Simulation summary

NbC [Fm-3m], Li migration by the vacancy mechanism, on Nb's site, paired with a vacancy of Nb by RPBE on r2SCAN geometries (remark: the same calculation in r2SCAN missed its lab check; the ideal crystal is unstable in this method; may not be converged with the cell's size) => diffusion activation energy at constant vacancy concentration 4.44 eV
cubic AuAl₂ [Fm3̄m], vacancy-mediated migration of Ni, substitutional on the Al site, paired with V_Al by DFT-r2SCAN (remark: this method missed its lab check; an upper bound) => diffusion activation energy at constant vacancy concentration 0.75 eV
tetragonal Ru₂Al₃ [I4/mmm], vacancy-mediated migration of In, substitutional on the Al site, paired with V_Al by DFT-r2SCAN (remark: this method missed its lab check; an upper bound) => diffusion activation energy at constant vacancy concentration 1.20 eV
cubic HfC [Fm3̄m], vacancy-mediated migration of Ru, substitutional on the C site, paired with V_C by RPBE on r2SCAN geometries (remark: the same calculation in r2SCAN missed its lab check) => diffusion activation energy at constant vacancy concentration 1.96 eV
hexagonal MoP [P6̄m2], vacancy-mediated migration of Ge, substitutional on the P site, paired with V_P by DFT-r2SCAN (remark: this method missed its lab check) => diffusion activation energy at constant vacancy concentration 1.92 eV
tetragonal IrO₂ [P4₂/mnm], vacancy-mediated migration of Zn, substitutional on the Ir site, paired with V_Ir by DFT-r2SCAN (remark: this method missed its lab check; a structure wasn't relaxed in its final electronic state) => diffusion activation energy at constant vacancy concentration 4.21 eV
tetragonal MoSi₂ [I4/mmm], vacancy-mediated migration of Ga, substitutional on the Si site, paired with V_Si by DFT-r2SCAN (remark: this method missed its lab check; may not be converged with the cell's size) => diffusion activation energy at constant vacancy concentration 0.79 eV
cubic ZrC [Fm3̄m], vacancy-mediated migration of Fe, substitutional on the Zr site, paired with V_Zr by DFT-r2SCAN (remark: this method missed its lab check; a lower path may be missing) => diffusion activation energy at constant vacancy concentration 2.37 eV